First-principles data

monoclinic hafnium oxide, Ta_Hf defect, net spin moment: 1 μB for charge 0, 2 μB for charge -1 / DD-r2SCAN + one-dimensional multiphonon theory with HSE06 coupling (remark: from an extrapolated curve; such values missed their lab check badly, and real capture can be far faster) / electron capture cross section by direct multiphonon emission at 300 K for the defect in charge state 0 4.6e-15 cm²